Compound; Space group; Case; Theory; Remark; Result; experimental value
magnesite (MgCO₃); -; -; optB88-vdW; -; calculated smallest direct gap 5.645 eV; -
TiWCo₆; P4/mmm; +2.25% biaxial strain in the (001) plane, other dimensions held; DFT (LDA); -; density of states within about 0.2 eV of the Fermi level 1.110 states/eV per atom; -
beta-InSe; -; -; DFT (r2SCAN); doubtful: it includes the strain energy of another functional's geometry; formation energy -0.67 eV/atom; InSe (phase not stated): formation enthalpy = -28.2 kcal/mol (298 K, combustion calorimetry)
CdZnTe2; Pmc21; -; DFT-PBE; -; "density 5.487 g/cm³; mean distance to the nearest neighbour 2.725 Å; lattice constant a 4.500 Å; lattice constant b 7.844 Å; lattice constant c 7.424 Å; mean distance from the Te site to its 4 nearest neighbours 2.773 Å"; -
Cu₂NiSn; Amm2; -; PW91; -; calculated band gap 0.00 eV; -
LuNbO₄; P4̄m2; at 12 GPa; DFT-PBEsol; -; hole mass (harmonic mean over directions) 1.403 m_e; -
Ga₂AlPAs₂; Cm; -1% biaxial strain in the (001) plane; DFT-PBEsol; -; "hole mass (harmonic mean over directions) 0.181 m_e; energy relative to the unstrained cell 2.048 meV/atom; mean in-plane stress, positive in tension -1.432 GPa"; -
Sc₂BN₃; Immm; -; DFT-PBEsol; -; formation energy -0.88 eV/atom; -